Computed values

| crystal | symmetry | theory | volume [Å³/atom] |
|---|---|---|---|
| intermetallic TaTiCo6 | P4/mmm | PBE | 12 |